{"formula": "GaAl2", "sg": "#12", "case": "(100) face, film 7.0 angstroms in thickness", "xc": "DFT-LDA", "calculated electronic band gap [eV]": 0.00}
{"formula": "Cd2SeTe", "sg": "#156", "case": "(11-20) face, film 4.5 angstroms in thickness", "xc": "PBE0@PBE", "calculated electronic band gap [eV]": 3.63}
{"formula": "LiGaCl4", "sg": "C2/m", "case": "sheet, 2 layers", "xc": "HSE06@PBE", "calculated electronic band gap [eV]": 4.62}
{"formula": "cubic perovskite cesium calcium chloride", "xc": "r2SCAN meta-GGA", "calculated electronic band gap [eV]": 5.96}